Calculated properties

Task: estimate the r2SCAN+rVV10 result for InSn₅Te₆ (C2/m, No. 12).
Answer: resistivity times mean free path along worst axis 39.5 ×10⁻¹⁶ Ω m²

Task: estimate the r2SCAN+rVV10 result for CsNp₂Cl₆ (C2/m, No. 12).
Answer: sizes of spin moments (with spin-orbit coupling, Np) 3.78 μB and net spin moment (with spin-orbit coupling) 8.77 μB per formula unit